Compound, Symmetry, Case, Theory, Cell volume per atom [Å³/atom]
hexagonal PtSc6Te2, P-62m, -, PET-OMAD-S (machine-learned potential), 21
monoclinic CdHgS4Zn2, Pm, -, hybrid DFT (HSE06), 23
monoclinic BCSc6, P2/m, +0.8% biaxial strain in the (001) plane, PET-MAD-S 1.6 (machine-learned potential), 21
Cs3RbSe2, Ibam, -, hybrid DFT (HSE06), 49
rhombohedral Co2Fe5Ni, R3m, +3.6% biaxial strain in the (0001) plane, MEAM (force field), 12
orthorhombic Pb2S3Sn, Immm, started as Imm2, DFT (r2SCAN), 26
tetragonal BaPRu2Si, I4mm, -1% uniaxial strain along [001], DFT (r2SCAN), 20
monoclinic Al4AsGa2N5, Cm, -, PET-MAD-S 1.6 (machine-learned potential), 12
cubic Ga2SeTi6, Fm-3m, -, HISS+SOC, 17
rhombohedral As6GaIn6Sb, R3m, +3.6% biaxial strain in the (0001) plane, BEEF-vdW, 32
Ta2Se3, P21/m, +1.5% biaxial strain in the (100) plane, PET-OMAD-S (machine-learned potential), 20
tetragonal AlHf5Zn4, P4/mmm, -, DFT (r2SCAN), 18
orthorhombic VWZr, Imma, -1.2% uniaxial strain along [001], PET-MAD-S 1.6 (machine-learned potential), 18
trigonal Cd5HgS5Te, P3m1, at 2 GPa, hybrid DFT (HSE06), 26
orthorhombic Cu2MgTe4Ti, Amm2, -, DFT (r2SCAN), 29
monoclinic Mo3NiW2, Cm, -, hybrid DFT (HSE06), 15
monoclinic Al4Bi2GaInSb4, Cm, -, DFT (PBEsol), 31
MgLa2FeO6, C2/m, at 6 GPa, PET-OMat-S (machine-learned potential), 11
monoclinic Al4AsP3S8Se8, C2, -, DFT (PBEsol), 24
cubic CoGeNi2, F-43m, -, DFT (r2SCAN), 11
tetragonal Cd3S2Se, P-4m2, -, Stillinger-Weber (force field), 26
CaSnO2, Pmmn, -, r2SCAN+rVV10, 18
Ba3Zn2Sn2Pb2, Cm, -, hybrid DFT (HSE06), 34
Hf2SnS4Se2, P3m1, -, r2SCAN+rVV10, 24